Computed values

| Formula | Space group | System | Method | Remark | Density of states within about 0.4 eV of the Fermi level [states/eV per atom] |
|---|---|---|---|---|---|
| CGe₆Si | No. 156 | indium substituting for germanium (site 3 of 6), substitution level 1/24 | PBE | - | 0.143 |
| CSi | No. 194 | neutral hydrogen interstitial, 48-atom simulation cell | PBEsol | doubtful | 0.045 |